Computed values

Within HSE, interstitial O in Sr₄RhTaO₈ (Cmmm) (remark: further charges may be stable) is found to have a (-2/0) CTL above the VBM of 1.71 eV and a (-2/0) CTL below the CBM of 1.79 eV.
Within r²SCAN, a disordered solid solution of Hf₀.₅Ti₀.₅B₂ (P6/mmm) is found to have an average Ti–B nearest-neighbor distance of 2.44 Å and an average Hf–B nearest-neighbor distance of 2.46 Å.
Within r2SCAN with HSE06 band edges, a H interstitial in half-Heusler DyPdBi (remark: 4f levels left out) is found to have a (-1/0) CTL above the VBM of 0.01 eV and a (-1/0) CTL below the CBM of 0.23 eV.
Interstitial H in Cu2Al2Se3S (C2) was studied in HSE, where its (-1/+1) CTL above the VBM equals 0.95 eV and its (-1/+1) CTL below the CBM equals 1.51 eV.